Calculated properties

Compound, Space group, System, Method, Remark, Effective mass of electrons [m_0]
Hf2ZrPb3O9, No. 8, -, r2SCAN, doubtful, 0.36
carbon dioxide phase III, -, at 6 GPa, LMBJ, -, 1.47